{"compound": "La in place of Hf paired with a vacancy of O at the 180° domain wall on (010) in polar orthorhombic (Pca21) Hf0.5Zr0.5O2", "system": "with the tetragonal pattern kept and the polar layers in register, cations ordered in planes that alternate along c, charge +1, defect at (0, 0, 0) and (-0.25, -0.25, 0.25) of the non-polar parent's cell, 3-fold O site, one defect per 53 Å² of wall", "method": "r2SCAN+rVV10", "remark": "the defect changes its form as the wall passes", "shortest La bond length at the most stable site at the domain wall [Å]": 2.28, "Bader charge of La at its most stable site at the domain wall [e]": 2.12}
{"compound": "RhCl(PF3)2(a) + Al(CH3)2(a) → Al(CH3)2Cl(a) + Rh(PF3)2(a) on a Rh(211) surface", "method": "optB88-vdW//rev-vdW-DF2", "remark": "this method puts whole depositions too far uphill; a bond is so stretched that an adsorbate may be little more than its pieces", "energy change of the surface reaction, each species adsorbed on its own [eV]": -0.20}
{"compound": "clean Cu(111) surface", "system": "surface Cu atom (bonded to 9 Cu, and to Ge of the adsorbate; level with the adsorbate-free surface's top heavy atom) beside reacted GeF4 (split into F3Ge (on Cu) and F (on Cu)), surface concentration Γ = 1.14 nm⁻²", "method": "RPBE ΔSCF on r2SCAN+rVV10 geometries", "remark": "its lab check passed, but had no case like this; other products may be lower", "Cu 2p3/2 binding energy (referenced to the Fermi level, calibrated to one measured line) [eV]": 933.10, "EB(Cu 2p3/2) − EB(substrate Cu 2p3/2) [eV]": 0.29}
{"compound": "an O vacancy in amorphous In2O3", "system": "180-atom sample no. 1", "method": "DD-PBE0 + transition-state theory with r2SCAN prefactors", "remark": "a learned potential made the glass; not checked against measurements; corrected for the glass's own relaxation; a lower path may be missing", "Ea of defect diffusion in charge state +2, 100–400 °C [eV]": 0.85, "log10 of the diffusion pre-exponential factor D0 in cm²/s, charge state +2, 100 to 400 °C": -1.7}